compound  symmetry  system  functional  computed bandgap energy [eV]  observed
PbSnSe$_2$Te  R3m, rhombohedral  isolated sheet, 3-layer-thick film  DFT-LDA  0.00  -
Sr$_2$SnTiO$_6$  P4mm, tetragonal  -  DFT (PBE)  2.71  -
Nb$_2$CS$_2$  R$\bar{3}$m, rhombohedral  isolated sheet, 3-layer-thick film  vdW-DF-C09  0.00  bulk Nb2CS2 (MXene): band gap 0 eV (a metal, no gap)
Y$_2$Pd$_2$Pb  P4/mbm, tetragonal  -  optB88-vdW  0.00  -
HfNbCN  R3m  (11-20) surface, 4.8 Å film  DFT (PBE)  0.00  -
PtCu$_3$(100) surface  P2/m, monoclinic  film thickness 4.2 Å  DFT-LDA  0.00  bulk PtCu3 (disordered fcc (A1), Fm-3m): band gap 0 eV (metallic, no gap)
Sn$_3$Ge$_2$Si$_4$C$_3$  Cm, monoclinic  -  SCAN  0.00  -
TlGa$_3$Ge$_4$Te$_4$  Cm, monoclinic  -  PBE+D3(BJ)  0.00  -